DFT results

Q: What does r²SCAN give for the (001) facet of Al₃Zr (space group I4/mmm) (D023 structure, 17.2 Å slab, relaxed in the 1×1 cell, cut between atomic planes 2.14 Å apart, with 1 Al per cell outermost on one side and 2 Al per cell on the other, on the side cut with 2 Al per cell outermost, for the Zr atom 2.17 Å below the outermost atom) (remark: r2SCAN probably overstates the clean faces' magnetism)?
A: The atomic displacement along the outward surface normal from the bulk-truncated position is -0.01 Å, the magnitude of the lateral shift from the unrelaxed bulk position is 0.00 Å, the partial charge from Bader analysis is 0.81 e, the minimum Zr-Al distance is 2.829 Å and the atomic moment μ_at is 0.01 Bohr magnetons.

Task: estimate the r2SCAN ΔSCF on r2SCAN+rVV10 geometries result for an N atom (bonded to 2 C and Ta; N-C 1.45 Å, N-Ta 1.98 Å) of intact adsorbed Ta(NMe2)5 on clean (001) face of TiSi₂ in the C54 structure (adsorption density 0.64 nm⁻²) (remark: not checked against measurements; the thin slab distorts; the surface is metastable, as it has a lower form; at best metastable, as a reacted form is lower).
Answer: initial-state part of the N 1s shift (relative to N bonded to 2 C and Ta in gaseous Ta(NMe2)5, 1.45, 1.45 and 1.98 Å from its heavy neighbours, after adding the adsorbate-free surface's work function) 0.96 eV

Q: What does HSE06 + one-dimensional multiphonon theory give for a tantalum atom occupying a titanium lattice site in rutile TiO₂ (space group P4₂/mnm) (spin-polarized, total moment 0 μB at charge state +1 and 1 μB at charge state 0) (remark: depends on the cell's size; other routes probably dominate; such values missed their lab check badly, and real capture can be far faster)?
A: The electron capture cross section by direct multiphonon emission at 300 K for the defect in charge state +1 is 3.5e-15 cm², the electron capture cross section by direct multiphonon emission at 150 K for the defect in charge state +1 is 5.1e-15 cm², the electron capture cross section by direct multiphonon emission at 450 K for the defect in charge state +1 is 3e-15 cm², the C_n (300 K, direct multiphonon capture, defect charge q = +1 before capture) is 4.3e-08 cm³/s and the E_a of the electron capture cross section around 300 K, defect initially in charge state +1 is -0.01 eV.

Q: What does r²SCAN give for an H atom (neighbours Ga at 1.66 Å (which has 4 O), In at 2.28 Å (5 O); nearest O at 2.55 and 2.75 Å) at an O vacancy holding one H (charge +1; as H on metal; the missing O was bonded to 2 In and 1 Ga; nearest metals Ga at 1.7 Å, In at 2.2 Å, In at 2.3 Å, In at 3.6 Å and In at 3.7 Å) in amorphous In-Ga oxide (In:Ga = 1:1) (remark: such values missed their lab check, which had only other elements; a learned potential made the glass)?
A: The C_Q(²H) is 0.053 MHz and the asymmetry η_Q of the quadrupole coupling tensor is 0.15.

Q: What does transition-state theory on RPBE with r2SCAN+rVV10's prefactor give for isolated Co(ads) on biaxially strained Al(111) (ε = −3%, compressive) (remark: not checked against measurements; the adatom is metastable, as it's lower once it enters or rearranges the surface; functionals disagree on its spin)?
A: The single-path hopping rate in the most favorable direction at 25 °C is 7.7e+09 s⁻¹, the single-path hopping rate in the most favorable direction at 100 °C is 2.7e+10 s⁻¹ and the single-path hopping rate in the most favorable direction at 250 °C is 1.1e+11 s⁻¹.

Task: estimate the HSE06 on r2SCAN geometries result for Cd on B's site at the As core of the 30° Shockley partial in BAs (space group F-43m) (Burgers vector 1/6⟨112⟩, line along ⟨110⟩, glide plane (111), core structure: glide set, with its core atoms paired along the line, one defect per 13.5 Å of line) (remark: not checked against measurements).
Answer: equilibrium charge state q at the dislocation core for E_F = E_VBM + E_g/2 -1 e, thermodynamically stable defect charge state in bulk, midgap Fermi level -1 e and ε(0/-1) − E_VBM in the bulk 0.25 eV

Q: What does r2SCAN+rVV10//rev-vdW-DF2 give for CH₃CH₂CH₂* → CH₃CH₂CH* + H* on Si-terminated ZrSi₂(021) (c < a < b) (remark: not checked against measurements)?
A: The Δ_rE for separately adsorbed species is 0.32 eV.

Task: estimate the RPBE at r2SCAN's lattice result for a boron atom occupying an aluminum lattice site adjacent to a beryllium atom occupying an aluminum lattice site in w-AlN (charge state 0, C1 symmetry).
Answer: ⟨d(B–N)⟩ over 3 N neighbors of the defect B 1.631 Å and ⟨d(Be–N)⟩ over 3 N neighbors of the defect Be 1.702 Å

Task: estimate the r2SCAN+rVV10 on rescaled rev-vdW-DF2 geometries result for the Sn_Al defect in the topmost plane of the Al-terminated (100) surface of NiAl (remark: the same calculation in rev-vdW-DF2 missed its lab check on pure metals; the clean slab may be magnetic).
Answer: energy to substitute tin for aluminum, with solid α-tin and solid aluminum as reservoirs -0.08 eV

Task: estimate the harmonic transition-state theory on RPBE//rev-vdW-DF2 result for the reaction MoOCl3* → MoOCl2* + Cl* on Mo(110) precovered with 14.3 Al per nm² (1.12 nm² cell) (remark: may be too fast, as any rise to the separated fragments isn't counted).
Answer: log10 of the fraction of gas-phase collisions with the surface that lead to reaction at 300 °C 0.0

Q: What does r2SCAN+rVV10 give for the band of the Ge-O stretch of OH bonded to Ge (2 modes per cell) at the reacting site after the step O-H* + HfCl4 → O-HfCl3* + HCl on Ge(100)-(2×1), with one OH and one H on each dimer, and every OH on the same side of the row (1.3 nm² cell) (remark: the product may have lower forms)?
A: The harmonic frequency ω of the band's lowest-frequency mode is 656 cm^-1, the maximum harmonic wavenumber among the band's modes is 685 cm^-1, the harmonic wavenumber for polarization perpendicular to the surface is 676 cm^-1 and the harmonic frequency ω as probed by a surface-parallel IR field is 666 cm^-1.

Task: estimate the HSE06 ΔSCF result for an O atom (bonded to 1 Si at 1.60 Å and 2 Hf at 2.09 to 2.23 Å; 0.1 Å into the amorphous HfO2 from the SiO2/HfO2 interface nearest the channel's lower face) in a stack of HfO₂/SiO₂ on (001) Si₀.₅Ge₀.₅ coherently strained to silicon (remark: atoms' shifts narrowly missed their lab check; one small model of the interface; the alloy is an ordered stand-in; includes this model's interface dipole).
Answer: O 1s CLS (ref. mean BE inside a-SiO₂ on the upper channel surface) -0.52 eV

Task: estimate the HSE06+D3(BJ)//r2SCAN+rVV10 result for the Rh monomer on monolayer MoTe₂ (remark: the same calculation in r2SCAN+rVV10 missed its lab check on metal adatoms).
Answer: adatom adsorption energy, E_ads = E(slab+atom) − E(slab) − E(atom) -2.877 eV

Q: What does r²SCAN give for an Nb atom inserted into amorphous Ru₈₀P₂₀ (relaxed from the largest voids, site-averaged) (remark: this method missed its lab check; a learned potential made the glass; other atoms move most in some hops; single hops understate the barrier to diffusion)?
A: The lowest single-hop migration barrier is 1.50 eV.

Task: estimate the B3LYP-D4/C-PCM with 12 explicit outer waters result for [Ce(C₂O₄)₂(OH)(H₂O)₄]²⁻ dissolved in water (capped square antiprismatic, doublet, ligand bound by 4 carboxyl O; ligand, in any protonation state: oxalate).
Answer: average Ce–O(carboxyl) bond length 2.532 Å, average cerium–hydroxide bond distance 2.484 Å, average cerium–water bond length 2.697 Å, number of solute–outer water hydrogen bonds with the solute as donor 6 and number of H-bonds accepted by the solute from the outer waters 10

Task: estimate the TASK result for a V_O defect in the vicinity of the interface between Al₂O₃ and the Ga-terminated (001) surface of GaAs (4.7 Å into the amorphous Al2O3 from interface 2, the lower cation-terminated (001) face of GaAs against Al2O3, at a site bonded to 4 Al) (remark: one site in one model; one charge is only metastable; includes a wider rearrangement of the stack; not converged with the cell's size; a lower structure may be missing; the same calculation in HSE06 missed its lab check).
Answer: E_t − E_v (+2/+1), GaAs 1.67 eV